First-principles data

HSE03 predicts that the NbRbAsO$_5$Cl(100) surface [#129] (13.4 Å thick film) (remark: doubtful: it includes the strain energy of another functional's geometry) has a surface energy γ of 0.41 J/m2. r²SCAN+D3(BJ) predicts that the Ga$_2$Y$_4$O(100) surface [#139] (9.0 Å thick film) (remark: doubtful: the cells may differ in a second way, such as a distortion that only some of them made, so their differences needn't come from the stated change) has a surface energy γ of 1.30 J/m2.